## amorphous InGaZnO4, Zn atom (neighbours O at 1.92, 1.98, 1.99 and 2.03 Å; H at 1.71 Å; nearest metal Zn at 2.92 Å; 1.71 Å from the defect) at interstitial H (charge 0; as H on metal; nearest metals Zn at 1.7 Å, In at 2.2 Å, Ga at 2.7 Å, Ga at 3.1 Å and Ga at 3.2 Å)
LAK on r2SCAN geometries results
remark: a learned potential made the glass; the structure isn't a minimum in HSE06; this form is never the stable one in HSE06
s-projected atomic spin population (PAW sphere): -0.016 electrons
spin-up minus spin-down p occupancy of the atom's PAW sphere: -0.005 electrons
d component of the site-projected spin magnetisation (PAW sphere): 0.112 electrons

## Ge(100)-(2×1):H,OH (one of each per dimer, OH at the same end of every dimer in a row), band of the Ge-H stretch of GeH bonded to three Ge (one mode per cell) at the reacting site before the step O-H* + MoO2Cl2 → O-MoO2Cl* + HCl, 1.3 nm² per periodic cell
DFT (PBEsol) results
harmonic frequency: 2008 cm⁻¹

## m-hafnium oxide, Co substitutional on Hf (Co_Hf), charge 0, spin 5/2, about C1 symmetry, nucleus: Hf with 7 O at 2.04 to 2.24 Å, 3.78 Å from the atom with the most spin
DD-PBE0 on HSE06 geometries results
remark: hardly checked against measurements for such a metal; a lower, rearranged state exists; the isotropic part lacks core polarization
¹⁷⁷Hf isotropic hyperfine parameter a_iso: 4.86 MHz
axial hyperfine constant b of hafnium-177 with A∥ = a + 2b: 0.51 MHz

## CH2CHCHCH on the (110) surface of molybdenum
RPBE//rev-vdW-DF2 results
remark: the same calculation in rev-vdW-DF2 missed its lab check
formation energy with CH4(g) and H2(g) as reference states: 3.77 eV

## amorphous SiO2 surface model (OH coverage = 4.1 nm⁻²), band of the antisymmetric Si-Cl stretch of Cl bonded to Si (mixed with the skeletal bend at Si bonded to three Cl and O; the lower in wavenumber of 2 such; one mode per cell) at the reacting site after the step O-H* + SiCl4 → O-SiCl3* + HCl, 1.5 nm² per periodic cell
DFT (PBEsol) results
remark: such values missed their lab check in r2SCAN+rVV10; one small patch, and a learned potential made the glass; the product may have lower forms
harmonic frequency: 582 cm⁻¹

## β-silicon nitride, Ge-Si pair (Ge_Si–Si_N), defect charge +3, Cs point symmetry
HSE06 at r2SCAN's lattice results
minimum Si-N bond distance at the defect site: 1.662 Å

## gaseous ReO3Br, name: bromotrioxorhenium
r2SCAN-D4//ωB97X-D3(BJ) results
remark: not checked against measurements
ionization energy without geometry relaxation: 11.59 eV
adiabatic ionisation energy: 11.59 eV
vertical electron affinity EA_v: 1.35 eV
EA_ad: 1.82 eV
anion VDE: 2.37 eV

## gas-phase dissociation ZrCl3(NMe2)⁺ → ZrCl2(NMe2)⁺ + Cl
ωB97M-V//ωB97X-D3(BJ) results
remark: not checked against measurements; a structure keeps a stray imaginary mode
E_diss at 0 K: 3.27 eV

## (100)-oriented Si slab with a 2×1 reconstruction and every dimer atom singly terminated by Br, recoil ejection of Br from the surface, outermost Br coordinated to 1 Si of the surface, one run after a 4.879 eV kick straight out along the normal, lateral cell area 1.18 nm², 0 K
r2SCAN molecular dynamics results
normal translational energy En of Br at time 16.14 fs: 4.00 eV
normal translational energy En of Br at time 34.81 fs: 2.77 eV
normal translational energy En of Br at time 53.45 fs: 1.85 eV
normal translational energy En of Br at time 81.28 fs: 0.97 eV
normal translational energy En of Br at time 121.02 fs: 0.59 eV

## zinc-blende aluminum phosphide, Si substitutional on Al (Si_Al), q = +1, n_def = 1 × 10²⁰ cm⁻³, no scattering by free carriers
r2SCAN + T-matrix and Boltzmann transport results
remark: this method missed its lab check on dopants that give free carriers; the defect's scattering is probably a little low
⟨τph-def⁻¹⟩ at 1 THz: 0.011 ns⁻¹
⟨τph-def⁻¹⟩ at 1.5 THz: 0.058 ns⁻¹
⟨τph-def⁻¹⟩ at 2 THz: 0.21 ns⁻¹
⟨τph-def⁻¹⟩ at 3 THz: 2.4 ns⁻¹
⟨τph-def⁻¹⟩ at 4 THz: 14 ns⁻¹
⟨τph-def⁻¹⟩ at 6 THz: 30 ns⁻¹

## reaction Hhfac* → hfac* + H* on Rh(111), Hhfac: hexafluoroacetylacetone (enol), hfac: hexafluoroacetylacetonate
r2SCAN+rVV10//rev-vdW-DF2 results
remark: the same calculation in rev-vdW-DF2 missed its lab check; the slab's lower magnetic state isn't used
transition-state energy relative to the adsorbed reactant: 0.89 eV
transition-state energy relative to the gas-phase reactant: -1.65 eV

## wurtzite Zn0.67Mg0.33O with Li on 8.33% of the cation sites and compensating vacancies on 4.17% of the O sites, no applied stress, one SQS realization with cell contents Zn28Mg16Li4O46
r2SCAN+rVV10 results
remark: not checked against measurements
open-circuit longitudinal sound velocity along the c axis: 6.60 km/s

## AlCl2I adsorbed on Al/Co-terminated CoAl(110)
detailed balance with unit sticking on r2SCAN+rVV10//rev-vdW-DF2 results
remark: the same calculation in rev-vdW-DF2 missed its lab check on binding energies; a pose with a barely broken bond is lower; some starts fell apart, so it may be short-lived; the slab's lower magnetic state isn't used
log10(kd/s⁻¹) for desorption at 200 °C: -10.0
log10(kd/s⁻¹) for desorption at 300 °C: -5.4
log10(kd/s⁻¹) for desorption at 400 °C: -2.1

## an extra Ga atom in porous organosilicate glass (SiCOH) with two methyl groups to three Si, charge +2, Fermi level at mid-gap, mean over cells' lowest sites
DFT (r2SCAN) results
remark: not checked against measurements; the glass is a bond-switching model
E_sol vs. bulk Ga: 5.14 eV
solution energy relative to a free Ga atom: 2.31 eV

## Ru(C2H5)Cp(CO)2 adsorbed on Ru(0001) precovered with 10.1 O per nm², 1.59 nm² cell
optB88-vdW//rev-vdW-DF2 results
remark: the same calculation in rev-vdW-DF2 missed its lab check on clean surfaces
chemisorption or physisorption energy (negative if bound): -1.17 eV
adsorption energy relative to that on the clean surface (positive = destabilized): 1.47 eV

## hexagonal gallium nitride, Ag substitutional on Ga (Ag_Ga), total magnetic moment 3 μB for q = +1 and 2 μB for q = 0
DD-r2SCAN results
remark: such values missed their lab check
photoluminescence linewidth at 0 K for recombination of a conduction-band electron with the defect in charge state +1: 0.35 eV
FWHM at 0 K of the luminescence from hole capture by a centre of charge 0: 0.33 eV

## ZrN (zirconium nitride) (space group #225), H_i diffusion, at the top of the highest barrier on the 3D diffusion pathway, 2 Zr and 2 N neighboring H
DFT (r2SCAN) results
nearest H–Zr separation: 1.70 Å
nearest H–N separation: 1.87 Å
H offset from the nearest ideal Zr position: 1.62 Å
jump length λ of the hydrogen atom: 2.29 Å

## non-crystalline Al2O3 with 7.2 F atoms per square nanometre, reaction Al* + 3 F* + 3 H2(g) → Al vacancy + AlH3(g) + 3 HF(g) at a top Al atom (originally bonded to 2 O and 2 F), 1.11 nm² slab cell
ωB97M-V//r2SCAN+rVV10 results
remark: r2SCAN+rVV10 missed its lab check on which materials etch; one patch of a glass that a learned potential made; the surface is metastable, as it has a lower form
total reaction energy per atom removed: 8.21 eV

## clean Pt(111), one impact of a neutral 4 eV Xe atom, θi = 45° from the normal, impact parameters b1 = 1.08 Å and b2 = 1.87 Å (both top-layer Pt), Ts = 0 K
r2SCAN molecular dynamics results
remark: not checked against measurements; one trajectory, not a mean
kinetic energy of the reflected xenon atom: 2.49 eV
percentage of initial kinetic energy retained by the reflected xenon: 62.2 %
Xe reflection angle (from the surface normal): 52 deg
Xe scattering angle on reflection (0 = undeflected): 83 deg

## Si-terminated PtSi(011) with one Si atom in the surface plane replaced by F, axis convention b < a < c, F relaxes away from the substitutional site
BEEF-vdW on rescaled rev-vdW-DF2 geometries results
remark: the same calculation in rev-vdW-DF2 missed its lab check on pure metals; metastable, as the impurity lies over 1 eV lower away from the site
substitutional formation energy E_f (μ_F from gaseous HF minus 1/2 H2, μ_Si from bulk solid Si): 0.72 eV
E_seg (vs. equivalent site 5.1 Å deep, negative when this site is preferred): -1.41 eV

## lone Ta ad-atom on Al(111)
transition-state theory on RPBE results
remark: the same calculation in r2SCAN+rVV10 missed its lab check on barriers; the prefactor is assumed, and may be tenfold off
adatom-surface atom exchange rate per path at 25 °C: 96000 s⁻¹
adatom-surface atom exchange rate per path at 100 °C: 4.5e+06 s⁻¹
adatom-surface atom exchange rate per path at 250 °C: 3.9e+08 s⁻¹
adatom-surface atom exchange rate per path at 400 °C: 4.9e+09 s⁻¹

## the gas-phase ion-pair formation e⁻ + TaH2Cl2 → TaH2Cl⁺ + Cl⁻ + e⁻
r2SCAN-D4//ωB97X-D3(BJ) results
remark: not checked against measurements
thermochemical threshold Eth(0 K): 9.25 eV

## amorphous 1:3:2 indium-gallium-zinc oxide, O atom (bonded to 3 Ga; 3.58 Å from the defect) at interstitial H (charge -1; as a hydroxyl; nearest metals Ga at 2.3 Å, Zn at 2.5 Å, Ga at 2.8 Å, Zn at 2.8 Å and Ga at 2.9 Å)
DFT (r2SCAN) results
remark: such values missed their lab check; a learned potential made the glass; metals trap two of the electrons, and in HSE06 such forms are almost never as stable as charge +1; the sign means little, as η is near 1
¹⁷O C_Q: 3.73 MHz
ηQ: 0.92

## wz-AlN:Mg,Ta with 16.7% Mg and 8.33% Ta as percentages of all cation sites, (0001) film, equibiaxial strain +2%, one SQS realization (Al36Mg8Ta4N48), single polarization domain
r2SCAN+rVV10 results
remark: not checked against measurements
piezoelectric modulus e33: 2.38 C m⁻²
piezoelectric modulus e31: -0.47 C m⁻²
piezoelectric modulus e15: -0.15 C m⁻²
e31,f piezoelectric coefficient of a substrate-clamped film: -1.64 C m⁻²

## TiN(111), with a full layer of O in the places of the next N, after adsorbing 19.4 Cl per nm², removal of one surface atom as TiCl4(g), 0.93 nm² slab cell
rev-vdW-DF2//r2SCAN+rVV10 results
remark: not checked against measurements; a rebuilt layer, which a real surface needn't reach; an upper bound
E_rem, lowest value among the sites found, any ligands sourced from the surface: 2.31 eV

## rock-salt magnesium oxide, N-vacancy pair (N_O–v_Mg), charge -2, spin 1/2, about C4v symmetry, nucleus: O with 6 Mg at 2.09 to 2.18 Å, 2.96 Å from the atom with the most spin, mean of 4 alike
r2SCAN on HSE06 geometries results
eQV_zz/h at the ¹⁷O nucleus: -0.11 MHz
spin-up minus spin-down electron count in the atom's Voronoi cell: 0.015 electrons

## monoclinic (P21/c) Hf0.5Zr0.5O2 with Ta on 3.12% of cation sites and N on 1.56% of anion sites, no applied stress, one SQS realization with cell contents Zr16Hf15TaO63N
r2SCAN+rVV10 results
average dynamical charge of Ta, Born (transverse): 5.97 e
average dynamical charge of Hf, Born (transverse): 5.21 e
average dynamical charge of Zr, Born (transverse): 5.25 e
average dynamical charge of O, Born (transverse): -2.62 e
average dynamical charge of N, Born (transverse): -3.18 e

## bare Cu(111), Br atom (bonded to Hf, and to Cu of the surface; one of 2 alike) of intact adsorbed HfBr4, coverage 1.14 per nm²
r2SCAN ΔSCF on r2SCAN+rVV10 geometries results
remark: not checked against measurements
Br 3d5/2 binding energy shift relative to Br bonded to Hf in gas-phase HfBr4 (work function of the adsorbate-free surface added): -2.34 eV
initial-state contribution to the bromine 3d5/2 chemical shift from bromine bonded to hafnium in HfBr4 vapour, corrected by adding the adsorbate-free substrate's work function: 0.01 eV
Br 3d5/2 core-level shift minus its initial-state part, both relative to Br bonded to Hf in gas-phase HfBr4 and with the adsorbate-free surface work function added: -2.35 eV

## amorphous In-Ga-Zn oxide (In:Ga:Zn = 10:1:1), O atom (bonded to 4 In at 2.10 to 2.37 Å), defect-free, quenched sample 1
HSE06 on r2SCAN geometries results
remark: such values missed their lab check; a learned potential made the glass
¹⁷O C_Q: 1.43 MHz

## gaseous MoCl5(OMe2)⁻, triplet, anion of: pentachloro(dimethyl ether)molybdenum
ωB97X-D3(BJ) results
shortest Mo–Cl bond length (central atom to ligand): 2.260 Å
longest Mo–Cl distance from the central atom to a ligand: 2.389 Å
Mo–O separation: 2.274 Å
minimum bond angle θ(Cl–Mo–Cl): 88 deg
widest Cl–Mo–Cl angle: 176 deg
min ∠Cl-Mo-O: 80 deg